Calculated properties

We ran GGA-PBEsol on tetragonal Ba3O2Se [I4/mmm] and found that its calculated band gap is 1.6 eV.